DFT results

| Compound | Symmetry | Functional | Result |
|---|---|---|---|
| tetragonal Hf3ZrRh2 | #123 | r2SCAN | unscreened plasma energy of free electrons 4.20 eV; least unscreened plasma energy over polarisations 3.05 eV; lowest plasmon 13.08 eV; plasmonic quality −ε1/ε2 at 633 nm 0.36; sunlight absorbed by an opaque piece 38 %; daylight through a 10 nm film 26 % |
| monoclinic CsCa(CO3)2 | #15 | r2SCAN | mean Bader charge (Cs) 0.91 e; mean Bader charge (Ca) 1.69 e; mean Bader charge (C) 2.40 e; mean Bader charge (O) -1.23 e |
| Lu2SiAt2 | R-3m | r²SCAN+rVV10 | electron density of states mass 1.6 m_e; effective density of conduction states at 300 K 5e+19 per cm³; distance to the next conduction band 2.54 eV; hole mass 0.60 m_e; hole density of states mass 1.3 m_e; effective density of valence states at 300 K 3.8e+19 per cm³ |
| hexagonal InGa3Sn3 | #176 | r2SCAN | colour CIELAB (L*) 96; colour CIELAB (a*) 0.00; colour CIELAB (b*) 0.00; colour CIELAB (C*) 0.00 |
| tetragonal SrLa2Mg | #99 | r2SCAN | interband ε2 (0.5 eV) 87; interband ε2 (0.75 eV) 55; interband ε2 (1 eV) 41; interband ε2 (1.25 eV) 30; interband ε2 (1.5 eV) 24; interband ε2 (2 eV) 15 |
| tetragonal Mo2CuAl5 | #123 | r2SCAN | electrons per atom (filled shells, Mo 4d) 5.7; band centre from the Fermi level (filled shells, Mo 4d) -2.40 eV; electrons per atom (filled shells, Cu 3d) 9.7; band centre from the Fermi level (filled shells, Cu 3d) -3.23 eV; electrons per atom (filled shells, Al 3p) 2.1; band centre from the Fermi level (filled shells, Al 3p) -4.12 eV |
| monoclinic BaBi2O4 | #12 | r2SCAN | r2SCAN gap without the coupling 3.09 eV |
| monoclinic CaLaMnMoO6 | #7 | r²SCAN+U | volume 12.6 Å³ per atom |
| tetragonal MgRhAs | #129 | r2SCAN | colour CIELAB (L*) 65; colour CIELAB (a*) 8; colour CIELAB (b*) -2; colour CIELAB (C*) 9 |
| C12H9Cl3INO | P-1 | r²SCAN+rVV10 | electrons per atom (filled shells, N 2p) 4.0; band centre from the valence band top (filled shells, N 2p) -5.80 eV; electrons per atom (filled shells, I 5p) 5.0; band centre from the valence band top (filled shells, I 5p) -1.79 eV; electrons per atom (filled shells, Cl 3p) 5.0; band centre from the valence band top (filled shells, Cl 3p) -3.80 eV |
| orthorhombic SrCaSi2 | #38 | r2SCAN | mean Bader charge (Sr) 1.28 e; mean Bader charge (Ca) 1.34 e; mean Bader charge (Si) -1.31 e |
| cubic Mg3Ni2Ge | #227 | r2SCAN | permittivity at 633 nm (ε1) -11; permittivity at 633 nm (ε2) 23 |